Computed values

MgPd2Cd (space group I4/mmm) by DFT-r2SCAN => calculated band gap 0.00 eV
Cu2MnSnSe4 (space group I-4) by DFT-r2SCAN => ΔE_f -0.49 eV per atom